First-principles data

* fluorinated wurtzite ZnO(10-10), with 11.9 F per nm², surface Zn atom (bonded to 3 F and O, and to O of the adsorbate; 1.2 Å below the adsorbate-free surface's top heavy atom) beside intact adsorbed HCOOH, coverage 0.75 per nm²: PBEsol ΔSCF on r2SCAN+rVV10 geometries (remark: its lab check passed, but had no case like this; the surface is metastable, as it has a lower form; its calibration, in a metal, may not carry over; at best metastable, as a reacted form is lower) Zn 2p3/2 core-level binding energy (CLBE, from the surface's pre-adsorption vacuum level, aligned to one measured peak) 1028.07 eV